Computed values

1. orthorhombic RuAl$_{5}$ intermetallic (Amm2): LDA density of states within about 0.2 eV of the Fermi energy 0.377 states/eV per atom
2. TiWCN (R3m), at 3 GPa: MS2 density of states within about 0.2 eV of the Fermi energy 0.318 states/eV per atom, mean magnitude of the group velocity on the Fermi surface 6.604 10⁵ m/s
3. rhombohedral Ta$_{5}$CO$_{4}$ (R$\bar{3}$m), external pressure of 3 GPa: PBE density of states within about 0.2 eV of the Fermi energy 0.457 states/eV per atom
4. monoclinic platinum palladium germanide (Pt$_{3}$PdGe$_{4}$) (Pm), +2% uniaxial deformation along [010]: LAK density of states within about 0.2 eV of the Fermi energy 0.238 states/eV per atom
5. trigonal IrPd intermetallic (P$\bar{3}$m1), lattice fixed to that of NiPd: PBE density of states within about 0.2 eV of the Fermi energy 1.062 states/eV per atom
6. tetragonal FePtNi$_{6}$ intermetallic (P4/mmm): PBEsol density of states within about 0.2 eV of the Fermi energy 1.230 states/eV per atom, degree of spin polarisation around E$_{F}$ -62.02 %, largest single-site spin moment (m$_{max}$) 2.805 μ_B
7. rhombohedral Ru$_{4}$Co$_{3}$ intermetallic (R3), external pressure of 10 GPa: PBEsol density of states within about 0.2 eV of the Fermi energy 1.331 states/eV per atom
8. MoSSe, sheet, on the lattice of ZrSSe: PBE (remark: doubtful) density of states within about 0.2 eV of the Fermi energy 0.890 states/eV per atom
9. bcc Rb: r2SCAN density of states within about 0.2 eV of the Fermi energy 0.827 states/eV per atom, mean magnitude of the group velocity on the Fermi surface 8.178 10⁵ m/s
10. tetragonal MnCo$_{4}$Ni$_{3}$ intermetallic (P$\bar{4}$m2), +2% uniaxial deformation along [001]: revTPSS density of states within about 0.2 eV of the Fermi energy 0.982 states/eV per atom, degree of spin polarisation around E$_{F}$ -57.10 %, largest single-site spin moment (m$_{max}$) 3.132 μ_B
11. hexagonal gallium nitride (GaN) (P$\bar{6}$m2), external pressure of 10 GPa: PBEsol density of states within about 0.2 eV of the Fermi energy 0.249 states/eV per atom, mean magnitude of the group velocity on the Fermi surface 4.947 10⁵ m/s, ΔH relative to P63/mmc 620.6 meV/atom
12. tetragonal scandium nickel oxide (ScNiO$_{3}$) (P4mm), external pressure of 3 GPa: WC density of states within about 0.2 eV of the Fermi energy 0.278 states/eV per atom